SrAg<sub>2</sub>InGa (space group No. 44), (0 1 0) surface, film thickness 4.5 Å
functional: HSE06
calculated band gap: 0.00 eV

SrB<sub>2</sub>C<sub>2</sub> (space group No. 140), (1 0 1) surface, film thickness 8.9 Å
functional: GAM
E<sub>vac</sub> − E<sub>CBM</sub>: 2.86 eV

IrSn<sub>2</sub> (space group No. 225)
functional: HSE06
calculated band gap: 0.00 eV
experiment: band gap = 0 eV (a metal, no gap)

bct In, Nb<sub>In</sub>, sublattice concentration 1/32
functional: PBEsol+DMFT
largest persistent d-electron local moment in the paramagnet: 0.359 μ_B
max. instantaneous d moment: 1.906 μ_B

Ga2Al2NP3 (space group R3m), neutral P-on-N antisite, 32-atom cell, from the pure elements
functional: HSE06
remark: doubtful: it includes the strain energy of another functional's geometry
formation energy E<sub>f</sub>: -0.67 eV

Au<sub>2</sub>Cu<sub>8</sub>Ge, (100) slab, film thickness ~13 Å, plane indexed on the ordered lattice
functional: v2-sregTM
density of states within about 0.2 eV of the Fermi energy: 0.346 states/eV per atom

Ba<sub>2</sub>UCuO<sub>6</sub> (space group No. 87), F<sub>O</sub> (4-fold site), sublattice concentration 1/18
functional: PBEsol
M<sub>tot</sub> per cell: 2 μ_B
largest local spin magnetic moment μ<sub>spin</sub>: 0.467 μ_B

φ-AgIn<sub>2</sub>
functional: r2SCAN+D3(BJ)-ATM+SOC
remark: doubtful
density of states within about 0.4 eV of the Fermi energy: 0.345 states/eV per atom

NiCu<sub>2</sub>Al (space group No. 139), Ge<sub>Al</sub>, with 20% germanium
functional: r2SCAN+rVV10
density of states within about 0.4 eV of the Fermi energy: 0.406 states/eV per atom

Rb<sub>3</sub>AuI<sub>2</sub> (space group No. 139), (1 0 0) surface, film thickness 7.6 Å
functional: PET-MAD-S 1.6+D3(BJ) (machine-learned potential)
surface energy γ: 0.27 J/m²

AlGa<sub>3</sub>AsSb<sub>3</sub> (space group No. 8)
functional: PBEsol
density of states within about 0.4 eV of the Fermi energy: 0.057 states/eV per atom

Ta<sub>4</sub>WC<sub>5</sub> (space group No. 12), (1 0 0) surface, film thickness 4.5 Å
functional: r²SCAN
surface energy γ: 3.40 J/m²